Calculated properties

cubic CoSi₂(110)/triclinic HfZrO₄(001) [baddeleyite (001)] | r2SCAN+rVV10 (remark: this method failed a lab check: work of separation) | work per unit area to separate the interface into two free surfaces 1.48 J/m^2